Crystal  Method  Remark  Binding energy of the free neutral atom to the sheet (positive if bound) [eV]
nickel adatom defect on an unsupported β-phase antimonene monolayer  rev-vdW-DF2  not checked against measurements  4.09
an adatom of Sc on free-standing monolayer 2H-MoTe2  r2SCAN+rVV10  the same atoms are lower as another defect; not checked against measurements  1.87
H interstitial inside the layer of free-standing monolayer 1T-PtS₂  HSE06  the same atoms are lower as another defect; not checked against measurements  -0.95
Cs adatom on free-standing monolayer 2H-WSe₂  r2SCAN+rVV10  depends on the cell's size; not checked against measurements  1.58